compound	space group	method	formation energy [eV per atom]
LiNiH3	Pm-3m	r2SCAN	-0.3
Cs2KLuCl6	Fm-3m	r2SCAN+rVV10	-2.5
Ir2ZnB2	I4/mmm	r2SCAN	-0.4
half-Heusler ThRhSb	-	r2SCAN+rVV10	-1.2
NaLiCdSe2	P3m1	r2SCAN	-1.1
KCaAs	P4/nmm	r2SCAN	-1.0
OsAs2	I4/mcm	r2SCAN	0.3
MgIr2B2	I4/mmm	r2SCAN	-0.4
KSbSe2	C2/c	r2SCAN+rVV10	-0.8
NaZnAs	P4/nmm	r2SCAN	-0.5
A15 Mo3Pt	Pm-3n	PBEsol	-0.1
KLiTe	P4/nmm	r2SCAN	-1.3
K2SnF6	P-3m1	r2SCAN	-3.0
LiAlSi	F-43m	r2SCAN	-0.3
HfNCl	R-3m	r2SCAN+D4	-2.2
Cs2PbO3	Cmcm	HSE06	-1.1